Relaxed structures from a DFT study of these cases:
- an O vacancy with added H near the interface of monoclinic HfO2(001) on amorphous SiO2
- an O vacancy near the interface of monoclinic HfO2(001) on amorphous SiO2

They can include metastable forms and reference structures, such as a clean host or a free molecule. Learned potentials proposed many of the starting structures, and made any amorphous part.

A periodic cell (HHf50O177Si39, net moment 1 μB), relaxed in r2SCAN:
267
Lattice="11.4649 0 0 0.1224 11.5557 0 0 0 26.6217" pbc="T T T"
O 10.505 1.842 0.104
O 0.524 4.089 0.058
O 2.902 8.651 0.103
O 7.953 8.835 0.092
O 3.462 11.335 0.076
O 1.185 6.742 0.222
O 6.194 4.171 0.286
O 2.802 2.312 0.502
O 9.656 5.334 0.502
O 0.61 9.329 0.523
O 7.478 0.266 0.609
Hf 5.706 11.419 0.66
O 5.47 7.024 0.769
Hf 3.559 6.794 0.983
Hf 10.014 9.035 0.973
Hf 0.799 2.254 1.215
Hf 7.791 4.514 1.234
Hf 9.146 0.802 1.397
Hf 4.759 3.208 1.361
Hf 2.435 10.123 1.547
Hf 0.148 5.6 1.581
O 3.644 4.905 1.749
Hf 6.845 8.01 1.667
O 1.214 0.335 1.765
O 8.341 2.71 1.8
O 5.88 9.755 1.878
O 10.656 7.377 2
O 5.505 1.472 2.343
O 10.16 10.713 2.4
O 0.944 3.797 2.538
O 7.776 6.194 2.453
O 3.321 8.387 2.575
O 10.843 1.774 2.737
O 8.639 8.698 2.72
O 6.327 4.051 2.809
O 1.719 6.302 2.803
O 3.887 10.998 2.769
O 3.586 2.883 3.225
O 10.349 5.143 3.223
O 8.168 0.586 3.276
O 1.28 9.77 3.274
O 5.924 7.62 3.494
Hf 0.251 0.036 3.651
Hf 7.183 2.33 3.672
Hf 2.662 4.647 3.686
Hf 9.529 7.006 3.71
Hf 4.874 9.389 3.741
Hf 4.012 1.086 4.016
Hf 10.9 3.384 4.147
Hf 1.807 7.963 4.124
Hf 8.709 10.335 4.093
Hf 6.356 5.725 4.157
O 1.974 0.833 4.393
O 8.893 3.069 4.497
O 4.357 5.443 4.454
O 6.694 10.067 4.452
O 11.261 7.592 4.564
O 5.905 1.358 5.021
O 10.59 10.589 5.046
O 1.349 3.676 5.088
O 8.257 5.971 5.102
O 3.685 8.294 5.154
O 11.19 1.51 5.338
O 4.413 10.768 5.342
O 6.642 3.829 5.369
O 2.102 6.125 5.396
O 8.992 8.432 5.381
O 3.638 2.077 5.902
O 10.538 4.439 5.939
O 1.405 9.005 5.92
O 8.325 11.35 5.916
O 5.998 6.645 6.04
Hf 1.635 1.776 6.277
Hf 8.523 4.104 6.329
Hf 10.894 8.672 6.347
Hf 6.326 11.005 6.283
Hf 3.967 6.423 6.354
Hf 9.947 0.458 6.709
Hf 5.363 2.799 6.691
Hf 3.14 9.709 6.738
Hf 0.812 5.116 6.763
Hf 7.736 7.397 6.783
O 2.151 11.481 7.017
O 9.033 2.29 7.126
O 4.404 4.585 7.094
O 6.774 9.186 7.107
O 11.377 6.92 7.243
O 6.271 1.101 7.639
O 10.932 10.327 7.645
O 1.696 3.407 7.686
O 8.62 5.711 7.74
O 4.042 8.014 7.757
O 4.837 10.575 7.926
O 0.145 1.336 7.96
O 7.072 3.679 7.971
O 2.485 5.982 8.014
O 9.399 8.244 8.071
O 8.859 0.124 8.518
O 4.358 2.504 8.531
O 2.05 9.366 8.518
O 11.197 4.772 8.59
O 6.704 7.097 8.664
Hf 7.969 1.94 8.895
Hf 3.397 4.288 8.933
Hf 5.708 8.867 8.943
Hf 1.117 11.165 8.897
Hf 10.303 6.584 9.083
Hf 4.812 0.663 9.25
Hf 0.228 2.963 9.341
Hf 7.187 5.269 9.397
Hf 2.538 7.606 9.443
Hf 9.413 9.891 9.385
O 2.781 0.363 9.577
O 5.164 4.985 9.808
O 7.415 9.562 9.777
O 9.707 2.438 9.871
O 0.562 7.187 9.984
O 6.684 0.91 10.242
O 2.105 3.259 10.249
O 11.261 10.247 10.217
O 9.038 5.476 10.341
O 4.462 7.818 10.374
O 7.406 3.396 10.523
O 5.14 10.307 10.537
O 0.548 1.127 10.594
O 2.896 5.678 10.582
O 9.769 8.034 10.841
O 4.444 1.651 11.047
O 2.122 8.888 11.094
O 11.331 4.003 11.175
O 8.962 11.011 11.16
Hf 2.477 1.325 11.393
O 6.8 6.226 11.49
Hf 9.293 3.703 11.566
Hf 4.803 5.999 11.565
Hf 7.037 10.49 11.65
Hf 10.492 0.323 11.785
Hf 6.282 2.236 11.84
Hf 0.202 8.362 11.774
Hf 3.822 9.568 11.921
Hf 1.602 4.667 11.96
O 2.801 11.201 12.29
O 5.17 3.953 12.443
Hf 8.457 7.108 12.433
O 1.534 6.866 12.533
O 7.546 8.84 12.489
O 11.3 10.211 12.705
O 2.622 2.958 12.779
O 7.133 0.615 12.896
O 7.982 2.856 12.952
O 9.438 5.077 13.038
O 4.034 7.753 12.959
O 5.282 10.589 13.131
O 3.399 5.376 13.183
O 10.581 7.214 13.291
O 0.398 0.746 13.477
Si 4.072 3.289 13.487
Si 2.801 6.851 13.548
O 4.91 1.788 13.552
O 0.532 4.805 13.616
Si 8.498 1.384 13.652
Si 10.676 5.658 13.943
H 0.445 1.478 14.103
O 1.528 9.373 14.103
Si 4.935 0.236 14.208
Si 0.468 10.723 14.244
O 8.023 6.866 14.373
O 3.489 0.119 14.879
O 3.906 3.621 15.02
O 10.532 10.342 15.013
O 2.444 7.162 15.089
O 8.083 1.628 15.266
O 5.963 0.214 15.436
O 10.519 5.416 15.542
Si 1.832 8.602 15.528
O 1.218 11.382 15.636
Si 8.119 7.252 15.923
Si 2.734 11.122 16.106
Si 6.8 1.351 16.23
O 9.209 8.425 16.154
O 0.431 8.508 16.303
Si 10.492 9.359 16.285
O 2.917 9.512 16.303
O 6.674 7.717 16.441
O 5.886 2.693 16.491
Si 4.503 3.549 16.51
O 4.658 5.099 16.923
O 8.574 6.083 16.985
Si 10.087 5.531 17.105
O 3.337 2.891 17.412
O 3.059 0.265 17.476
O 4.426 7.681 17.627
O 10.393 10.219 17.629
O 7.137 0.722 17.686
O 11.168 6.529 17.802
Si 5.945 8.263 17.759
O 6.231 9.846 17.807
O 2.366 6.047 17.979
Si 3.978 6.152 17.954
O 10.104 4.25 18.14
Si 2.892 1.634 18.313
Si 6.97 11.007 18.667
O 1.347 1.738 18.759
Si 0.982 6.326 18.777
O 6.482 7.673 19.184
Si 10.021 10.517 19.156
O 8.405 10.584 19.311
O 4.644 5.76 19.38
O 10.638 0.334 19.565
O 3.891 1.605 19.566
Si 10.674 4.229 19.692
O 0.607 5.058 19.714
O 1.192 7.653 19.652
O 5.912 11.315 19.85
Si 0.305 1.407 19.96
Si 5.945 6.434 20.067
O 10.65 9.348 20.092
O 10.954 2.756 20.256
O 7.169 5.405 20.255
O 1.769 10.047 20.475
Si 4.761 0.738 20.607
Si 0.657 8.854 20.56
O 9.647 4.894 20.753
O 1.168 0.919 21.256
O 5.73 1.746 21.403
Si 8.202 5.006 21.436
O 5.416 6.856 21.547
O 3.785 11.49 21.521
Si 2.191 11.158 21.595
O 5.154 4.212 22.008
O 7.68 3.574 22.053
O 0.557 8.394 22.111
Si 6.179 2.991 22.304
Si 5 5.713 22.612
O 8.216 6.178 22.587
O 1.754 10.536 23.047
O 3.516 5.853 23.165
Si 0.765 9.282 23.441
O 6.04 2.427 23.829
O 5.995 5.824 23.884
Si 7.394 6.602 23.938
O 10.803 9.795 23.976
O 7.124 8.167 24.222
O 10.145 0.691 24.321
O 11.193 3.001 24.421
O 1.741 4.591 24.39
O 8.3 10.406 24.488
O 3.532 1.437 24.573
Si 3.226 5.154 24.603
O 1.358 8.362 24.621
O 10.772 5.544 24.746
Si 9.826 10.759 24.802
Si 4.825 2.417 24.873
O 4.19 3.89 24.948
Si 0.336 4.355 25.066
Si 11.091 1.617 25.2
O 8.199 6.035 25.229
Si 7.287 9.404 25.273
O 1.135 1.094 25.659
Si 9.718 6.244 25.747
O 5.96 10.199 25.703
O 3.441 6.194 25.759
Si 2.768 1.106 25.967
O 10.165 7.753 25.997
Si 1.4 8.221 26.217
O 5.249 1.829 26.343
O 9.988 10.775 26.422

A periodic cell (HHf50O177Si39, charge -1), relaxed in r2SCAN:
267
Lattice="11.4649 0 0 0.1224 11.5557 0 0 0 26.6217" pbc="T T T"
O 10.496 1.853 0.118
O 0.536 4.102 0.068
O 2.888 8.662 0.117
O 7.941 8.84 0.118
O 3.458 11.341 0.094
O 1.174 6.755 0.215
O 6.175 4.181 0.305
O 2.79 2.318 0.517
O 9.652 5.324 0.536
O 0.595 9.337 0.537
O 7.464 0.256 0.657
Hf 5.687 11.42 0.704
O 5.453 7.025 0.801
Hf 3.538 6.799 0.996
Hf 9.999 9.042 0.996
Hf 0.789 2.263 1.237
Hf 7.772 4.515 1.26
Hf 9.135 0.812 1.43
Hf 4.748 3.211 1.391
Hf 0.145 5.612 1.603
Hf 2.423 10.129 1.572
Hf 6.831 8.007 1.701
O 1.205 0.345 1.781
O 8.319 2.708 1.812
O 3.627 4.906 1.753
O 5.865 9.748 1.897
O 10.638 7.381 2.008
O 5.496 1.471 2.366
O 10.147 10.717 2.412
O 7.769 6.191 2.48
O 0.932 3.803 2.552
O 3.312 8.39 2.59
O 10.829 1.784 2.747
O 8.626 8.704 2.737
O 6.31 4.05 2.831
O 1.719 6.311 2.807
O 3.883 11.003 2.78
O 3.574 2.883 3.241
O 8.182 0.603 3.333
O 10.367 5.163 3.262
O 1.269 9.776 3.286
O 5.922 7.621 3.529
Hf 0.229 0.041 3.669
Hf 7.168 2.337 3.715
Hf 2.648 4.649 3.707
Hf 9.512 7.01 3.735
Hf 4.859 9.388 3.773
Hf 4.004 1.086 4.048
Hf 8.681 10.327 4.13
Hf 10.882 3.388 4.178
Hf 6.345 5.716 4.199
Hf 1.8 7.971 4.15
O 1.96 0.826 4.407
O 8.874 3.121 4.486
O 4.344 5.435 4.473
O 6.669 10.089 4.46
O 11.251 7.608 4.56
O 5.901 1.347 5.051
O 1.341 3.683 5.099
O 8.252 5.962 5.135
O 10.572 10.592 5.058
O 3.677 8.291 5.178
O 11.167 1.505 5.328
O 6.621 3.817 5.398
O 2.093 6.133 5.408
O 8.969 8.421 5.383
O 4.39 10.769 5.359
O 3.627 2.079 5.913
O 1.387 9.023 5.925
O 10.53 4.376 6.016
O 8.309 11.249 6.002
O 5.985 6.608 6.073
Hf 1.618 1.778 6.285
Hf 6.294 10.991 6.333
Hf 8.498 4.082 6.382
Hf 3.955 6.402 6.395
Hf 10.868 8.682 6.351
Hf 9.924 0.467 6.731
Hf 5.354 2.777 6.747
Hf 0.806 5.142 6.794
Hf 7.728 7.371 6.82
Hf 3.124 9.703 6.771
O 8.871 2.201 7.034
O 4.389 4.564 7.132
O 6.701 9.132 7.09
O 2.167 11.498 7.053
O 11.345 6.93 7.218
O 6.239 1.073 7.681
O 1.688 3.405 7.696
O 10.909 10.312 7.666
O 8.616 5.677 7.785
O 4.025 8.002 7.78
O 0.125 1.355 7.902
O 7.025 3.666 8.025
O 2.484 5.978 8.03
O 4.798 10.561 7.951
O 9.369 8.238 8.051
O 2.029 9.359 8.525
O 8.976 0.193 8.638
O 4.299 2.463 8.559
O 11.315 4.875 8.659
O 6.685 7.06 8.7
Hf 7.951 1.92 8.95
Hf 1.082 11.172 8.899
Hf 3.362 4.26 8.979
Hf 5.681 8.837 8.958
Hf 10.284 6.6 9.103
Hf 4.717 0.637 9.327
Hf 0.23 2.982 9.301
Hf 9.434 9.858 9.413
O 9.649 2.899 9.508
Hf 7.154 5.24 9.471
Hf 2.508 7.61 9.481
O 2.702 0.293 9.708
O 7.409 9.598 9.683
O 5.12 4.916 9.871
O 0.549 7.237 9.97
O 6.613 0.853 10.251
O 2.098 3.218 10.301
O 11.306 10.208 10.258
O 8.985 5.587 10.422
O 4.456 7.751 10.413
O 0.418 1.141 10.461
O 5.132 10.244 10.528
O 7.373 3.347 10.619
O 2.841 5.656 10.61
O 9.758 8.062 10.779
O 4.373 1.606 11.134
O 2.145 8.909 11.122
O 11.318 3.891 11.224
O 8.983 10.858 11.197
Hf 9.329 3.569 11.506
O 6.728 6.1 11.529
Hf 2.271 1.232 11.553
Hf 4.737 5.958 11.618
Hf 7.066 10.439 11.61
Hf 10.47 0.332 11.788
Hf 0.174 8.423 11.787
Hf 6.213 2.138 11.853
Hf 1.61 4.618 12.011
Hf 3.87 9.511 11.96
Hf 8.459 7.012 12.312
O 7.488 8.7 12.324
O 3.016 11.184 12.407
O 5.132 3.807 12.583
O 1.488 6.919 12.554
O 2.588 2.906 12.832
O 11.145 10.117 12.816
O 7.208 0.641 12.89
O 0.619 0.72 13.022
O 4.031 7.73 13.024
O 9.376 4.916 13.061
O 5.492 10.479 13.086
O 7.873 2.933 13.193
O 3.329 5.399 13.207
O 10.493 7.106 13.173
Si 4.044 3.048 13.555
O 0.504 4.811 13.623
Si 2.743 6.877 13.574
Si 8.588 1.304 13.701
O 4.768 1.532 13.678
H 7.903 3.679 13.813
Si 10.606 5.596 13.907
O 1.593 9.505 14.085
Si 0.647 10.974 14.099
O 8.021 6.829 14.306
Si 5.153 11.53 14.274
O 3.882 3.537 15.045
O 3.968 10.793 15.049
O 2.331 7.233 15.101
O 10.81 10.842 15.14
O 1.486 0.195 15.287
O 8.192 1.606 15.334
O 6.106 0.183 15.444
O 10.421 5.366 15.51
Si 1.556 8.621 15.462
O 8.909 8.988 15.541
Si 8.142 7.558 15.721
O 11.466 8.404 15.831
Si 10.336 9.581 15.996
Si 2.768 11.012 16.095
Si 6.877 1.34 16.252
O 5.965 2.701 16.438
O 6.681 7.797 16.361
Si 4.574 3.549 16.49
O 2.295 9.519 16.594
O 4.756 5.118 16.828
O 8.902 6.753 16.947
Si 10.187 5.786 17.051
O 3.209 0.291 17.355
O 3.466 2.935 17.484
O 10.245 10.005 17.543
O 11.49 6.55 17.639
O 4.494 7.686 17.632
O 7.141 0.754 17.748
Si 6.012 8.283 17.732
O 6.258 9.868 17.837
Si 4.121 6.128 17.927
O 2.535 5.96 18.078
Si 2.975 1.61 18.248
O 9.967 4.578 18.162
O 1.413 1.694 18.631
Si 6.994 11.018 18.709
Si 1.128 6.296 18.781
O 6.592 7.667 19.137
Si 10.035 10.444 19.059
O 10.708 0.264 19.345
O 4.851 5.69 19.305
O 8.436 10.587 19.335
O 3.908 1.541 19.549
Si 10.647 4.285 19.636
O 0.612 5.053 19.682
O 1.279 7.61 19.694
Si 0.31 1.389 19.777
O 5.945 11.292 19.916
O 10.904 2.73 19.961
Si 6.073 6.437 20.044
O 10.704 9.315 20.021
O 7.311 5.443 20.291
Si 0.7 8.838 20.541
O 1.8 10.04 20.459
Si 4.766 0.724 20.629
O 9.734 4.819 20.869
O 1.124 0.934 21.129
O 5.721 1.755 21.418
Si 8.274 4.992 21.508
O 5.46 6.854 21.499
O 3.756 11.521 21.545
Si 2.155 11.197 21.554
O 5.171 4.226 21.989
O 7.686 3.572 22.093
O 0.555 8.422 22.104
Si 6.176 2.998 22.319
Si 5.021 5.731 22.582
O 8.274 6.165 22.657
O 1.679 10.608 23.011
O 3.538 5.878 23.145
Si 0.735 9.325 23.43
O 6.021 2.441 23.843
O 6.005 5.84 23.863
Si 7.405 6.605 23.976
O 10.76 9.805 23.964
O 10.135 0.706 24.338
O 7.133 8.172 24.25
O 11.232 2.999 24.433
O 1.728 4.667 24.382
O 8.275 10.426 24.513
O 3.517 1.449 24.593
Si 3.229 5.191 24.592
O 1.348 8.429 24.624
O 10.736 5.527 24.767
Si 9.806 10.773 24.816
Si 4.807 2.433 24.892
O 4.168 3.907 24.933
Si 0.341 4.37 25.08
Si 11.092 1.621 25.22
O 8.171 6.032 25.288
Si 7.275 9.415 25.305
O 1.127 1.078 25.677
O 5.946 10.204 25.731
O 3.454 6.226 25.751
Si 9.702 6.238 25.784
Si 2.76 1.109 25.988
O 10.148 7.75 26.012
Si 1.387 8.242 26.221
O 5.236 1.843 26.36
O 9.978 10.78 26.432

A periodic cell (HHf50O177Si39, charge -1), relaxed in r2SCAN:
267
Lattice="11.4649 0 0 0.1224 11.5557 0 0 0 26.6217" pbc="T T T"
O 10.514 1.833 0.115
O 0.531 4.08 0.066
O 2.903 8.637 0.104
O 7.957 8.827 0.098
O 3.473 11.327 0.08
O 1.177 6.734 0.212
O 6.213 4.162 0.296
O 2.808 2.305 0.504
O 9.659 5.324 0.498
O 0.614 9.322 0.52
O 7.483 0.266 0.603
Hf 5.712 11.414 0.686
O 5.467 7.025 0.773
Hf 3.559 6.784 1.005
Hf 10.021 9.023 0.984
Hf 0.808 2.241 1.23
Hf 7.809 4.498 1.252
Hf 9.15 0.787 1.405
Hf 4.776 3.196 1.373
Hf 0.158 5.588 1.589
Hf 2.446 10.109 1.556
Hf 6.852 7.993 1.679
O 1.232 0.325 1.771
O 8.362 2.697 1.814
O 3.665 4.89 1.757
O 5.904 9.747 1.891
O 10.665 7.362 2
O 5.514 1.455 2.341
O 10.169 10.698 2.398
O 0.957 3.784 2.545
O 7.784 6.18 2.457
O 3.336 8.377 2.577
O 10.857 1.756 2.746
O 8.651 8.681 2.723
O 6.343 4.028 2.822
O 1.742 6.288 2.793
O 3.904 10.984 2.771
O 3.597 2.865 3.229
O 10.354 5.122 3.219
O 8.168 0.564 3.268
O 1.29 9.753 3.27
O 5.931 7.602 3.497
Hf 0.266 0.022 3.664
Hf 7.201 2.314 3.693
Hf 2.674 4.631 3.701
Hf 9.541 6.992 3.723
Hf 4.892 9.377 3.756
Hf 4.023 1.072 4.033
Hf 1.824 7.949 4.137
Hf 8.723 10.321 4.102
Hf 10.916 3.368 4.165
Hf 6.371 5.708 4.175
O 1.99 0.803 4.407
O 8.912 3.028 4.522
O 4.374 5.416 4.463
O 6.712 10.04 4.466
O 11.279 7.572 4.562
O 5.918 1.345 5.025
O 10.601 10.579 5.035
O 1.366 3.658 5.094
O 8.274 5.954 5.101
O 3.704 8.277 5.156
O 11.213 1.497 5.345
O 4.438 10.755 5.348
O 6.664 3.811 5.384
O 2.118 6.106 5.394
O 9.013 8.417 5.382
O 3.654 2.062 5.908
O 10.552 4.43 5.934
O 1.422 8.995 5.913
O 8.336 11.362 5.901
O 6.014 6.628 6.042
Hf 1.65 1.748 6.307
Hf 6.346 10.986 6.305
Hf 8.541 4.082 6.357
Hf 3.981 6.398 6.373
Hf 10.913 8.648 6.36
Hf 9.963 0.445 6.722
Hf 5.382 2.777 6.715
Hf 0.827 5.09 6.783
Hf 7.756 7.377 6.798
Hf 3.165 9.684 6.754
O 2.19 11.463 7.04
O 4.428 4.564 7.11
O 6.804 9.171 7.119
O 9.095 2.299 7.189
O 11.4 6.896 7.243
O 6.288 1.081 7.649
O 10.949 10.322 7.612
O 1.709 3.381 7.694
O 8.629 5.686 7.732
O 4.074 7.983 7.758
O 4.858 10.548 7.938
O 0.166 1.304 7.968
O 7.091 3.644 7.992
O 2.5 5.954 8.013
O 9.421 8.218 8.065
O 8.854 0.084 8.491
O 4.358 2.472 8.536
O 2.08 9.325 8.496
O 11.193 4.729 8.591
O 6.724 7.072 8.664
Hf 7.992 1.902 8.932
Hf 1.129 11.114 8.923
Hf 3.406 4.26 8.95
Hf 5.735 8.844 8.965
Hf 10.33 6.57 9.112
Hf 4.806 0.639 9.28
Hf 0.223 2.926 9.376
Hf 7.221 5.25 9.419
Hf 9.445 9.863 9.397
Hf 2.546 7.585 9.464
O 2.797 0.29 9.627
O 5.188 4.947 9.821
O 7.442 9.521 9.795
O 9.743 2.223 10.007
O 0.588 7.164 9.986
O 11.342 10.006 10.108
O 6.678 0.89 10.245
O 2.098 3.227 10.251
O 9.059 5.474 10.324
O 4.486 7.793 10.382
O 7.451 3.358 10.54
O 0.574 1.052 10.577
O 2.919 5.645 10.573
O 5.182 10.288 10.55
O 9.77 8.022 10.847
O 4.428 1.632 11.066
O 2.17 8.909 11.073
O 8.997 11.032 11.114
O 11.322 3.979 11.188
Hf 2.449 1.28 11.442
O 6.816 6.214 11.493
Hf 4.819 5.973 11.568
Hf 9.251 3.658 11.691
Hf 7.089 10.499 11.656
Hf 10.311 0.681 11.757
Hf 0.212 8.495 11.759
Hf 6.279 2.232 11.853
Hf 1.581 4.677 11.947
Hf 3.863 9.56 11.93
O 5.149 3.953 12.436
Hf 8.49 7.109 12.426
O 2.839 11.174 12.352
O 1.534 6.885 12.466
O 7.577 8.845 12.495
O 11.24 10.377 12.572
O 2.609 2.957 12.782
O 7.166 0.648 12.89
O 4.029 7.764 12.982
O 7.845 2.956 13.078
O 9.454 5.106 13.08
O 5.324 10.597 13.143
O 3.387 5.387 13.177
O 10.586 7.262 13.3
O 0.428 0.878 13.367
Si 4.059 3.287 13.481
Si 2.769 6.859 13.512
O 4.912 1.796 13.564
O 0.551 4.85 13.627
Si 8.501 1.476 13.703
H 0.506 1.578 14.026
Si 10.701 5.715 13.95
O 1.373 9.364 13.982
Si 0.383 10.809 14.092
Si 4.957 0.243 14.211
O 8.031 6.905 14.381
O 3.511 0.138 14.884
O 10.472 10.424 14.925
O 3.899 3.634 15.014
O 2.333 7.177 15.035
O 8.077 1.686 15.336
O 5.979 0.23 15.446
Si 1.701 8.623 15.417
O 1.181 11.422 15.489
O 10.555 5.485 15.559
Si 8.101 7.324 15.916
Si 2.664 11.128 16.021
O 0.32 8.552 16.23
O 9.103 8.573 16.158
O 2.813 9.514 16.184
Si 10.424 9.469 16.211
Si 6.788 1.374 16.259
O 6.631 7.715 16.44
O 5.848 2.696 16.532
Si 4.468 3.547 16.509
O 4.627 5.093 16.94
O 8.602 6.186 16.995
Si 10.101 5.606 17.108
O 2.929 0.236 17.431
O 3.289 2.873 17.388
O 4.388 7.694 17.626
O 10.393 10.34 17.564
O 7.102 0.736 17.723
O 11.173 6.592 17.837
Si 5.909 8.274 17.752
O 6.193 9.858 17.808
O 2.347 6.036 17.983
Si 3.954 6.16 17.954
O 10.101 4.312 18.133
Si 2.845 1.605 18.273
Si 6.956 11 18.673
O 1.319 1.751 18.772
Si 0.985 6.35 18.797
Si 10.021 10.537 19.107
O 6.446 7.695 19.184
O 8.403 10.56 19.282
O 4.615 5.782 19.388
O 3.883 1.535 19.495
O 10.61 0.345 19.598
Si 10.657 4.262 19.686
O 0.591 5.088 19.737
O 1.246 7.665 19.679
O 5.925 11.287 19.892
Si 0.276 1.428 19.97
O 10.671 9.341 19.999
Si 5.918 6.457 20.07
O 10.924 2.782 20.243
O 7.142 5.427 20.252
Si 0.662 8.879 20.54
O 1.758 10.086 20.473
Si 4.748 0.732 20.586
O 9.623 4.913 20.749
O 1.144 0.95 21.271
O 5.693 1.785 21.355
Si 8.178 5.022 21.428
O 3.768 11.522 21.529
O 5.398 6.875 21.555
Si 2.173 11.19 21.601
O 7.655 3.587 22.039
O 5.132 4.232 22.011
O 0.529 8.434 22.095
Si 6.153 3.003 22.286
Si 4.988 5.731 22.622
O 8.201 6.192 22.58
O 1.741 10.555 23.049
O 3.507 5.87 23.184
Si 0.755 9.296 23.44
O 6.022 2.41 23.8
O 5.991 5.834 23.888
Si 7.392 6.608 23.941
O 10.793 9.797 23.98
O 7.122 8.172 24.229
O 10.142 0.691 24.334
O 11.2 2.99 24.43
O 1.747 4.577 24.395
O 8.294 10.408 24.499
O 3.529 1.431 24.577
Si 3.228 5.147 24.615
O 1.357 8.371 24.614
O 10.78 5.534 24.748
Si 9.819 10.758 24.814
Si 4.825 2.408 24.87
O 4.201 3.885 24.936
Si 0.342 4.345 25.076
Si 11.098 1.608 25.213
O 8.209 6.032 25.217
Si 7.284 9.404 25.289
O 1.14 1.077 25.662
Si 9.724 6.238 25.747
O 5.957 10.193 25.718
O 3.441 6.176 25.779
Si 2.774 1.096 25.975
O 10.167 7.748 25.994
Si 1.401 8.214 26.214
O 5.257 1.826 26.338
O 9.989 10.767 26.43
